DFT results

rhombohedral B5Bi2As2Sb (space group R3m, no. 160), biaxial ε∥ = +2%, (0001) plane by r2SCAN+SOC → volume 17.9 Å³ per atom